Simulation summary

Task: estimate the RPBE on r2SCAN geometries result for Ti diffusion via vacancies in NV2 (#162) (replacing vanadium, with a vanadium-site vacancy as its partner) (remark: not checked against measurements).
Answer: impurity–vacancy binding energy (positive if attractive) 0.01 eV

Q: What does HISS give for Mo_Cd in zincblende CdTe (#216) (total magnetic moment 3 μB for q = +1 and 4 μB for q = 0) (remark: such values missed their lab check)?
A: The emission FWHM at 0 K for electron capture in charge state +1 is 0.13 eV and the photoluminescence linewidth at 0 K for recombination of a valence-band hole with the defect in charge state 0 is 0.14 eV.

Q: What does LAK on r2SCAN geometries give for an O atom (bonded to 2 Ga and 1 Zn; 3.46 Å from the defect) at interstitial H (charge -1; as a hydroxyl; nearest metals Zn at 2.3 Å, Zn at 2.4 Å, Ga at 2.5 Å, Ga at 2.6 Å and Zn at 2.7 Å) in non-crystalline In–Ga–Zn oxide with [In]:[Ga]:[Zn] = 2:3:1 (remark: such values missed their lab check; a learned potential made the glass; metals trap two of the electrons, and in HSE06 such forms are almost never as stable as charge +1)?
A: The ¹⁷O quadrupole coupling constant (C_Q) is 5.82 MHz.

Q: What does DFT (LDA) give for Mg,Mo co-doped antipolar orthorhombic Pbca HfO2 with 6.25% Mg and 6.25% Mo on the cation sites (zero pressure, one Hf28Mg2Mo2O64 SQS) (remark: not checked against measurements)?
A: The energy relative to the polar o-phase (Pca2_1) is -11.7 meV per formula unit.